DFT results

## tetragonal K$_3$Ta(O$_2$)$_4$ [I$\bar{4}$2m], (101) surface
r²SCAN results
IP: 4.19 eV

## trigonal Rb$_3$LaSb$_2$O$_6$ [P$\bar{3}$m1]
HSE06 results
calculated E$_g$ (direct): 4.32 eV